At the r2SCAN level, hexagonal barium lithium fluoride (P6$_3$/mmc) shows a mass density of 5.29 g cm⁻³, a decomposition energy ΔE$_d$ (compound minus competing phases) of 9 meV per atom and a cohesion energy of 5.04 eV/atom. In experiments on LiBaF3 (Pm-3m), the density is 5.24 g/cm³ (single crystal). At the r2SCAN level, Li3Mn2Fe3O8 (P1) shows a theoretical electronic band gap of 0.94 eV. At the r2SCAN level, monoclinic AlEuF$_6$Li (P2$_1$/c) shows a formation energy per atom of -3.80 eV/atom. At the HSE06 level, cubic Cl$_3$TlV (Pm$\bar{3}$m) shows a maximum on-site magnetic moment of 2.51 μ_B, a μ$_{0M}$ of 0.00 T and a ferromagnetic stabilization energy relative to the lowest competing magnetic order of -46 meV per magnetic atom. According to r²SCAN+U, triclinic O$_6$V$_5$ (P$\bar{1}$) has a net spin moment of 0.00 μ_B/atom. At the AFQMC on cohesion (against r²SCAN) level, monoclinic AgF$_4$Rb (C2/m) shows an AFQMC correction to E$_{coh}$ of -0.17 eV/atom. At the r2SCAN level, rhombohedral GeLi$_2$Ni (R$\bar{3}$m) shows a net spin moment of 0.00 μ_B/atom. According to r²SCAN+rVV10, rhombohedral P$_2$Se$_6$Sn (R3) has a mass density of 4.64 g cm⁻³, a decomposition energy ΔE$_d$ (compound minus competing phases) of -49 meV per atom and a cohesion energy of 3.21 eV/atom. At the a test of r²SCAN's magnetic order (no splitting calculated) level, tetragonal AlO$_4$Ru (P$\bar{4}$2$_1$m) shows an average altermagnetic spin splitting (HSE06) of 0.000 eV. At the r2SCAN level, cubic Ag$_6$O$_8$Sr (Fm$\bar{3}$m) shows a net spin moment of 0.00 μ_B/atom. According to HSE06, orthorhombic HgRbTe$_3$Y (Cmcm) has a theoretical electronic band gap of 1.68 eV. According to r²SCAN+rVV10, trigonal K$_3$La$_3$S$_4$Te$_2$ (P$\bar{3}$m1) has a volume per atom of 31.6 A^3/atom.